Calculations on NaRaIrH6 (sodium radium iridium hydride) in No. 216 with DFT-r2SCAN yield a mean Bader charge (Na) of 0.88 e, a mean Bader charge (Ra) of 1.52 e, a mean Bader charge (Ir) of 0.02 e and a mean Bader charge (H) of -0.40 e. Calculations on Y2Pd2Sn intermetallic in No. 15 with DFT-r2SCAN yield a mean Bader charge (Y) of 1.66 e, a mean Bader charge (Pd) of -1.27 e and a mean Bader charge (Sn) of -0.79 e. Calculations on CaLa8Ru4 in C2/m with DFT-r2SCAN yield a mean Bader charge (Ca) of 0.25 e, a mean Bader charge (La) of 0.87 e and a mean Bader charge (Ru) of -1.80 e. With DFT-r2SCAN, we obtain for Ir3Te2Se4 in No. 12 a mean Bader charge (Ir) of 0.02 e, a mean Bader charge (Te) of 0.32 e and a mean Bader charge (Se) of -0.18 e.